Simulation summary

the gas-phase reaction TeH(OEt) → Te + EtOH | ωB97M(2)//PBE0-D3(BJ) (remark: not checked against measurements; spin-orbit coupling is treated only roughly) | 298 K reaction enthalpy: 49.4 kJ/mol
gas-phase reaction BH2N(CH3)2 → BH2N(CH2)(CH3) + H | rev-vdW-DF2//PBE0-D3(BJ) (remark: not checked against measurements) | ΔHr(T = 298 K): 382.3 kJ/mol